[r2SCAN+rVV10] C32H36N2 (P-1, no. 2): shear modulus = 4.8 GPa, Young's modulus = 12.7 GPa, Poisson ratio = 0.32, density = 1.27 g/cm³, hydrostatic bulk modulus = 10.7 GPa, universal anisotropy index = 3.2